{"compound": "(11-20)-oriented CaLaAsSe surface", "space_group": "R3m, rhombohedral", "system": "thickness t = 8.6 Å", "method": "optB88-vdW", "conduction band minimum below the vacuum level [eV]": 3.10}
{"compound": "CsMgInAs2", "space_group": "C2/m", "system": "(010) surface, 8.8 Å film", "method": "vdW-DF-cx", "conduction band minimum below the vacuum level [eV]": 3.15}